compound & case & theory & remark & net Rh deposition per ALD cycle at 100 °C [atoms/nm²] & net Rh deposition per ALD cycle at 200 °C [atoms/nm²] & net Rh deposition per ALD cycle at 300 °C [atoms/nm²] & net Rh deposition per ALD cycle at 400 °C [atoms/nm²] \\
\hline
thermal ALD of Rh on Rh(111) from RhH(CO)4, then NH3 & doses: 10 Pa for 2 s then 100 Pa for 10 s, with 5 s purges & a mean-field microkinetic model on RPBE//rev-vdW-DF2 (worse than guessing on published processes) & this model missed its lab check; the model has no sink for the precursor's carbon, so any that stays limits growth; unlimited, CVD-like growth from an endless supply of gas & 3200 & 160000 & 150000 & 140000 \\